Computed values

r2SCAN+D3(BJ)-ATM gives LiCuGa₂Se₃S (Cm, No. 8) an enthalpy of mixing ΔH_mix from the I4̄2m end members LiCuGa₂Se₄ and LiCuGa₂S₄ of 2.944 meV per atom.
TM gives LiCuGa₂Se₂S₂ (C2, No. 5) (remark: doubtful: it includes the strain energy of another functional's geometry) an enthalpy of mixing ΔH_mix from the I4̄2m end members LiCuGa₂Se₄ and LiCuGa₂S₄ of 2.028 meV per atom.